DFT results

r²SCAN gives HfO2 (polar orthorhombic, Pca2_1) with Y on 6.25% of cation sites and O-site vacancies of which 1.56% of O sites are compensating and 1.56% uncompensated (zero external stress, single Hf30Y2O62 SQS cell, lowest-lying free (unconstrained) switching path found, 32-f.u. cell) (remark: not checked against measurements; a path that begins at a vacancy wasn't tried) a polarization reversal barrier of 54.6 meV per formula unit. DLPNO-CCSD(T)/CBS//B3LYP-D4 plus ωB97M-V/SMD solvation predicts that the aqueous conversion of SiF(NHSiH3)3 and H3PO4 into SiH3(NH2) and SiF(NHSiH3)2(OP(O)(OH)2) (purely implicit solvation in pure water, undissociated molecules at 1 M) (remark: checked against only a few measurements) has a reaction Gibbs energy Δ_rG at 25 °C of -29.2 kJ mol⁻¹. transition-state theory on ωB97M-V//r²SCAN+rVV10 predicts that the reaction O-H* + Ru(tmm)(CO)3 → O-Ru(CO)3(tmm·H)* (Ru(tmm)(CO)3 = tricarbonyl(trimethylenemethane)ruthenium) at a full inhibitor layer of butylphosphonic acid (bound by BuPO3H2 + OH* → PC4H10O3* + H2O; 3.4 per nm²) on a-SiO2 with a surface OH coverage of 4.1 per nm² (1.45 nm² supercell, gas pressure 10 Pa) (remark: not checked against measurements; a structure isn't fully relaxed; from a constrained structure, not a true saddle; one patch of a glass that a learned potential made; the final products' energy is unknown; the slab has a lower form; with estimated vibrations) has a log₁₀ of the net reaction rate per surface site (s⁻¹) at 150 °C, side reactions ignored of -33.1, a log₁₀ of the net reaction rate per surface site (s⁻¹) at 250 °C, side reactions ignored of -27.1 and a log₁₀ of the net reaction rate per surface site (s⁻¹) at 350 °C, side reactions ignored of -23.0. HSE predicts that Mo in an interstitial position in m-hafnium dioxide (charge -3, spin 1/2, about C1 symmetry, nucleus: O with 3 Hf at 2.05 to 2.10 Å, 2.97 Å from the atom with the most spin) (remark: this charge is never the stable one) has an isotropic hyperfine parameter a for ¹⁷O of -33.3 MHz, a ¹⁷O dipolar hyperfine coupling T (A∥ = a_iso + 2T) of -6.86 MHz, a ¹⁷O quadrupole coupling constant of 0.97 MHz, an asymmetry of the EFG tensor of 0.74, a spin-up minus spin-down electron count in the atom's Voronoi cell of 0.079 electrons and a PAW-sphere s spin population of the atom of 0.004 electrons. HSE predicts that (Al, P) co-doped monoclinic HfO2 (P21/c) with 6.25% Al and 6.25% P on the cation sites (fully relaxed, single Hf28Al2P2O64 SQS) has a one third of the trace of the static dielectric tensor at fixed strain of 16.6, a lowest principal static dielectric constant at constant strain of 14.3, a second-largest principal static permittivity at constant strain of 16.4 and a highest principal static k value at fixed strain of 19.2. HSE06 on r²SCAN geometries predicts that the (11-20) PSF in aluminium nitride (space group P63mc, hexagonal) (R = 1/2[1-101], 30 Å between successive fault planes) (remark: not checked against measurements; a shift away from the gap comes only from the repetition) has a computed narrowing of the energy gap E_g of 0.207 eV, a valence band maximum relative to that of the perfect crystal of -0.002 eV and an E_CBM − E_CBM(perfect crystal) of -0.209 eV. HSE gives Sn on Ga's site next to a vacancy of O in InGaZnO4 (space group P2/m) (with its cations ordered, on the O site with 1 Ga + 3 In neighbours at a mean 2.15 Å, net spin 0 μB at charge +3 and 1 μB at charge +2, in a metastable form at charge +2) (remark: one charge is never the lowest (negative U); the pair isn't bound at some charges; from an extrapolated curve; such values missed their lab check) a Franck–Condon shift d_FC in charge state +2, from the geometry of charge state +3 of 1.19 eV. ωB97X-D3(BJ) gives gaseous Ti(SiCl3)Cl3⁺ (doublet, rearranged, cation of: trichloro(trichlorosilyl)titanium) a ZPE of 0.313 eV, a lowest harmonic vibrational frequency of 11 cm^-1 and a maximum harmonic vibrational wavenumber of 722 cm^-1. r²SCAN (VASP) gives Bi solute atom at an Ge lattice site, coherent TB on (111), in germanium (space group Fd-3m, cubic) (q = +1) a Bader charge of Bi at the site nearest the fault plane of 0.0 e, a closest bismuth–germanium contact at the position nearest the plane of the fault of 2.699 Å, an off-center displacement of Bi at the site closest to the fault plane of 0.01 Å, a QTAIM charge of Bi at a site remote from the fault of 0.0 e, a shortest Bi–Ge bond length far from the fault of 2.696 Å and a distance of the Bi atom from its ideal site in the bulk-like region far from the fault of 0.00 Å. r²SCAN predicts that wurtzite Al0.75Sc0.25N with La on 8.33% of the cation sites ((0001) film at -1% biaxial strain, one quasi-random Al32Sc12La4N48 cell, uniform polarization reversal through the layered hexagonal structure) (remark: not checked against measurements) has a polarization reversal barrier of 410.3 meV per formula unit, a relative energy of the reversed state (initial state = 0, dopants not redistributed) of 21.0 meV per formula unit and a ferroelectric polarization P_s along c, half of the total reversal 2P_s of 116.2 μC/cm². scalar-relativistic r²SCAN gives the Ga–Ru pair (neutral atoms, isolated) (lowest electronic state identified) an energy of the highest occupied orbital at an internuclear distance of 0.7 Å of -4.41 eV, an energy of the highest occupied orbital at an internuclear distance of 0.8 Å of -4.43 eV, an energy of the highest occupied orbital at an internuclear distance of 0.9 Å of -4.32 eV, an energy of the highest occupied orbital at an internuclear distance of 1 Å of -4.19 eV, an energy of the highest occupied orbital at an internuclear distance of 1.1 Å of -4.12 eV and an energy of the highest occupied orbital at an internuclear distance of 1.2 Å of -3.99 eV. RPBE//r²SCAN+rVV10 predicts that the etch step (*Si)(*SiH)2Si(OH) + H2O(g) + H2O(g) → (*Si)(*SiH)Si(OH)2 + *SiH2 + H2O(g) (H2O breaking the Si-Si chain bond, with a second H2O as the proton's relay) on H-Si(110) surface with each top Si atom singly terminated (1.25 nm² surface cell) (remark: not checked against measurements) has a coadsorption energy E_coads of both reactant molecules (negative = bound) of -0.35 eV, a relative energy of the separated products (separated reactants = 0) of 0.84 eV, an E(adsorbed products) − E(separated reactants) of 0.84 eV and a desorption energy E_des of the volatile product of 0.00 eV.